Calculated properties

compound & method & energy barrier for the surface reaction from the adsorbed initial state [eV] \\
\hline
N(CH$_3$)$_2$_ads → CH$_3$NCH$_2$_ads + H_ads on silicon-terminated Mo$_5$Si$_3$(110) & RPBE//rev-vdW-DF2 & 1.40 \\